Relaxed structures from a DFT study of AlCl4 adsorbed on Al/Ru-terminated RuAl(110)

They can include metastable forms and reference structures, such as a clean host or a free molecule. Learned potentials proposed many of the starting structures, and made any amorphous part.

A slab (Al33Cl4Ru32), relaxed in rev-vdW-DF2 with the first 32 atoms held:
69
Lattice="10.3674 0 0 -3.4558 9.7744 0 0 0 25" pbc="T T F"
Ru 0.864 1.222 6
Al 3.456 1.222 6
Ru 6.048 1.222 6
Al 8.639 1.222 6
Al 0 3.665 6
Ru 2.592 3.665 6
Al 5.184 3.665 6
Ru 7.776 3.665 6
Ru -0.864 6.109 6
Al 1.728 6.109 6
Ru 4.32 6.109 6
Al 6.912 6.109 6
Al -1.728 8.553 6
Ru 0.864 8.553 6
Al 3.456 8.553 6
Ru 6.048 8.553 6
Al 0 0 8.116
Ru 2.592 0 8.116
Al 5.184 0 8.116
Ru 7.776 0 8.116
Ru -0.864 2.444 8.116
Al 1.728 2.444 8.116
Ru 4.32 2.444 8.116
Al 6.912 2.444 8.116
Al -1.728 4.887 8.116
Ru 0.864 4.887 8.116
Al 3.456 4.887 8.116
Ru 6.048 4.887 8.116
Ru -2.592 7.331 8.116
Al 0 7.331 8.116
Ru 2.592 7.331 8.116
Al 5.184 7.331 8.116
Ru 0.858 1.234 10.203
Al 3.453 1.215 10.229
Ru 6.054 1.215 10.219
Al -0.009 3.659 10.216
Ru 2.593 3.672 10.209
Al 5.189 3.662 10.199
Ru 7.784 3.662 10.219
Ru -0.863 6.111 10.213
Al 1.726 6.11 10.209
Ru 4.315 6.106 10.209
Al 6.917 6.114 10.229
Al -1.733 8.556 10.2
Ru 0.862 8.552 10.213
Al 3.459 8.563 10.217
Ru 6.034 8.554 10.203
Al 8.633 1.226 10.277
Al 10.303 0.046 12.247
Al 5.138 0.019 12.334
Al 1.775 2.409 12.309
Al 6.949 2.417 12.328
Ru 4.343 2.474 12.296
Ru 0.87 4.869 12.282
Al 3.442 4.897 12.348
Ru 6.026 4.856 12.296
Al 8.607 4.924 12.334
Al 0.051 7.295 12.329
Ru 2.612 7.331 12.283
Al 5.231 7.298 12.309
Ru -2.541 7.372 12.314
Ru -0.886 9.712 12.315
Ru -0.82 2.506 12.403
Ru 4.276 9.712 12.403
Cl -2.531 9.128 14.804
Cl -0.586 2.576 14.923
Cl 4.292 9.468 14.923
Al 9.623 0.53 15.678
Cl 9.71 0.468 17.77

A slab (Al33Cl4Ru32), relaxed in rev-vdW-DF2 with the first 32 atoms held:
69
Lattice="10.3674 0 0 -3.4558 9.7744 0 0 0 25" pbc="T T F"
Ru 0.864 1.222 6
Al 3.456 1.222 6
Ru 6.048 1.222 6
Al 8.639 1.222 6
Al 0 3.665 6
Ru 2.592 3.665 6
Al 5.184 3.665 6
Ru 7.776 3.665 6
Ru -0.864 6.109 6
Al 1.728 6.109 6
Ru 4.32 6.109 6
Al 6.912 6.109 6
Al -1.728 8.553 6
Ru 0.864 8.553 6
Al 3.456 8.553 6
Ru 6.048 8.553 6
Al 0 0 8.116
Ru 2.592 0 8.116
Al 5.184 0 8.116
Ru 7.776 0 8.116
Ru -0.864 2.444 8.116
Al 1.728 2.444 8.116
Ru 4.32 2.444 8.116
Al 6.912 2.444 8.116
Al -1.728 4.887 8.116
Ru 0.864 4.887 8.116
Al 3.456 4.887 8.116
Ru 6.048 4.887 8.116
Ru -2.592 7.331 8.116
Al 0 7.331 8.116
Ru 2.592 7.331 8.116
Al 5.184 7.331 8.116
Ru 0.855 1.226 10.219
Al 3.451 1.225 10.199
Ru 6.046 1.216 10.209
Al 8.649 1.228 10.216
Ru 2.586 3.672 10.219
Al 5.187 3.673 10.23
Ru 7.781 3.653 10.202
Ru -0.85 6.108 10.202
Al 1.725 6.098 10.217
Ru 4.322 6.11 10.213
Al 6.917 6.105 10.2
Al -1.733 8.547 10.229
Ru 0.87 8.556 10.209
Al 3.458 8.551 10.209
Ru 6.048 8.55 10.213
Al 0.007 3.661 10.277
Al -1.663 4.841 12.243
Ru 2.614 0.032 12.296
Ru 7.769 0.018 12.283
Ru 4.297 2.413 12.296
Al 1.69 2.47 12.328
Al 6.865 2.478 12.309
Al 3.502 4.868 12.335
Ru 6.071 4.95 12.316
Ru 2.572 7.33 12.283
Ru 7.725 7.289 12.315
Al -0.048 7.363 12.309
Al 5.133 7.367 12.328
Al -3.423 9.737 12.334
Al 1.743 9.764 12.348
Ru 9.46 2.381 12.403
Ru 0.908 4.949 12.404
Cl 7.702 5.54 14.794
Cl 9.216 2.315 14.923
Cl 0.881 5.198 14.925
Al -0.997 4.363 15.674
Cl -1.096 4.431 17.766

A slab (Al33Cl4Ru32), relaxed in rev-vdW-DF2 with the first 32 atoms held:
69
Lattice="10.3674 0 0 -3.4558 9.7744 0 0 0 25" pbc="T T F"
Ru 0.864 1.222 6
Al 3.456 1.222 6
Ru 6.048 1.222 6
Al 8.639 1.222 6
Al 0 3.665 6
Ru 2.592 3.665 6
Al 5.184 3.665 6
Ru 7.776 3.665 6
Ru -0.864 6.109 6
Al 1.728 6.109 6
Ru 4.32 6.109 6
Al 6.912 6.109 6
Al -1.728 8.553 6
Ru 0.864 8.553 6
Al 3.456 8.553 6
Ru 6.048 8.553 6
Al 0 0 8.116
Ru 2.592 0 8.116
Al 5.184 0 8.116
Ru 7.776 0 8.116
Ru -0.864 2.444 8.116
Al 1.728 2.444 8.116
Ru 4.32 2.444 8.116
Al 6.912 2.444 8.116
Al -1.728 4.887 8.116
Ru 0.864 4.887 8.116
Al 3.456 4.887 8.116
Ru 6.048 4.887 8.116
Ru -2.592 7.331 8.116
Al 0 7.331 8.116
Ru 2.592 7.331 8.116
Al 5.184 7.331 8.116
Ru 0.86 1.223 10.211
Al 3.459 1.233 10.184
Ru 6.046 1.215 10.205
Al 8.636 1.201 10.212
Al 0.003 3.665 10.211
Ru 2.594 3.669 10.216
Ru 7.784 3.667 10.197
Ru -0.863 6.11 10.21
Al 1.736 6.129 10.223
Ru 4.308 6.102 10.219
Al 6.903 6.099 10.194
Al -1.731 8.552 10.219
Ru 0.866 8.55 10.204
Ru 6.046 8.56 10.216
Al 5.19 3.662 10.256
Al 3.461 8.548 10.293
Ru 2.639 0.068 12.272
Al 6.922 2.433 12.259
Ru 9.509 2.414 12.276
Al 1.693 2.488 12.336
Ru 0.831 4.925 12.277
Al 3.406 4.92 12.301
Al 5.18 7.317 12.257
Ru 7.776 7.254 12.286
Al -0.049 7.391 12.325
Al -3.386 9.723 12.343
Al 1.779 9.76 12.292
Ru 7.852 0.043 12.44
Ru 4.314 2.389 12.369
Al 8.65 4.833 12.351
Ru 6.106 4.864 12.368
Ru 2.546 7.289 12.465
Cl 4.625 4.036 14.191
Al 3.948 8.277 14.486
Cl 7.479 0.671 14.95
Cl 2.023 7.316 14.995
Cl 5.524 7.32 15.575
